Formula & Space group & Case & Functional & Result \\
\hline
ZrTiSi$_{2}$ (100) & Pmn2$_{1}$, no. 31 & 5.6 Å slab & PBEsol & work function φ 3.9 eV \\
L1₁-ordered PtCu & - & - & PBE & atomic volume 14 Å^3/atom \\
Ga$_6$InAlSb$_6$As$_2$ & Imm2 & - & r2SCAN+rVV10 & InGa$_{3}$Sb$_{3}$As–AlGa$_{3}$Sb$_{3}$As mixing energy (Amm2 endmembers as reference) 1.145 meV per atom \\
1T-FeCl2 & P-3m1 & sheet, 1 layer & LDA & density of states within about 0.2 eV of the Fermi energy 0.929 states/eV per atom; spin polarization near E$_{F}$ -100 %; maximum site-projected spin moment 3.380 μ_B \\